Calculated properties

r2SCAN with HSE06 band edges gives Ti on Al's site in Ca3Al2Si3O12 in Ia-3d a transition level above valence band (+1/0) of 4.06 eV, a transition level below conduction band (+1/0) of 3.01 eV, a transition level above valence band (0/-1) of 6.16 eV and a transition level below conduction band (0/-1) of 0.90 eV. DD-RSH-CAM gives a vacant O site (Va<sub>O</sub>) in delafossite AgAlO<sub>2</sub> in R-3m, no. 166 (remark: further charges may be stable) a transition level above valence band (+2/+1) of 1.56 eV, a transition level below conduction band (+2/+1) of 1.93 eV, a transition level above valence band (+1/0) of 2.21 eV and a transition level below conduction band (+1/0) of 1.28 eV.